1. MgScZr, (100) film, around 8 angstroms thick, outermost magnesium swapped out for cadmium: LDA near-Fermi-level density of states (DOS, window half-width ≈ 0.2 eV) 1.083 states/eV per atom